{"formula": "W (tungsten)", "sg": "Im-3m", "case": "In_W at a ⟨100⟩-type edge dislocation, b = ⟨100⟩, ξ ∥ ⟨011⟩, (011) glide plane, defect repeated periodically every 8.9 Å along the line", "xc": "DFT-PBEsol", "shortest interatomic distance to In in the bulk crystal [Å]": 2.80, "q_Löwdin(In), bulk [e]": -0.76}
{"formula": "In atom dissolved interstitially in amorphous HfO2", "case": "charge state 0, averaged over the lowest-energy site in each cell", "xc": "DFT (r2SCAN)", "remark": "this method missed its lab check; a learned potential made the glass; charge or spin leaves the guest in some cells", "shortest In–X distance (X = any atom) [Å]": 2.21}